DFT results

Zr₂TiO in C2/c by r²SCAN+D3(BJ)-ATM => calculated bandgap energy 0.00 eV
ZrCoNiSi₂ in I4̄m2, uniaxial strain ε = +2% along [001] by DFT-HSE06 (remark: without LO-TO splitting) => highest Γ-point phonon frequency 470 cm-1